With GGA-PBEsol, we obtain for Be2Cd2ZnHgS6 in Cm (strained +1.5% in shear between [100] and [010]) a lowest zone-centre optic mode frequency (negative when imaginary) of 27.25 1/cm.
Calculations on IrPtSi2 in Pmc21 with AM05 yield a density of states N(E) averaged over approximately EF ± 0.2 eV of 0.145 states/eV per atom.